DFT (r2SCAN) gives a neutral hydrogen interstitial defect in trigonal Sn₂Si₄C₅Ge (space group P3m1, No. 156) (36-atom host supercell) a density of states within about 0.4 eV of the Fermi energy of 0.070 states/eV per atom.